Compound, Space group, Case, Theory, Result
ordered Ge0.5Si0.5CrSe3, -, two-dimensional crystal, LDA, net magnetization 0.6 Bohr magnetons per atom
ordered InSe0.5S0.5, "P63mc, no. 186", -, PET-MAD-S 1.6+D3(BJ) (machine-learned potential), ΔEf -0.7 eV atom⁻¹